DFT results

1. alpha-quartz SiO$_2$, substitutional hafnium impurity at the silicon site paired with a vacancy on the oxygen sublattice, charge -1, spin 1/2, about C1 symmetry, nucleus: O with 2 Si at 1.60 to 1.62 Å, 3.58 Å from the atom with the most spin: PBEsol on HSE06 geometries (remark: a lower, rearranged state exists) ¹⁷O isotropic hyperfine coupling constant -16.7 MHz, anisotropic ¹⁷O hyperfine coupling constant b (A∥ = a + 2b) -0.89 MHz, oxygen-17 quadrupole coupling constant (QCC) -5.19 MHz, integrated spin magnetization in the atom's Voronoi volume 0.033 electrons
2. gaseous InMe: PBE0-D3(BJ) r(In-C) between the central atom and the ligand 2.235 Å, q(In) of the central atom, IAO 0.41 e, net atomic charge of the central indium atom by Bader partitioning 0.51 e
3. interstitial H in amorphous In-Ga-Zn oxide (In:Ga:Zn = 3:1:1), 168-atom sample no. 2: r²SCAN (remark: a learned potential made the glass; not checked against measurements; the RPA puts such levels lower in energy) level depth E$_C$ − ε(+1/-1) with each charge at its own most stable site (charge -1 limited to the hydride form) -1.30 eV
4. monoclinic HfO$_2$, hydrogen interstitial paired with the hydrogen interstitial, N↑ − N↓ equivalent to 1 μB at q = +1 and 0 μB at q = 0, higher-lying local minimum at q = 0: HISS (remark: one charge is never the lowest (negative U); a lower electronic state was found; such values missed their lab check) E$_{opt}$ (vertical), electron photoionization to the conduction band from charge 0 1.21 eV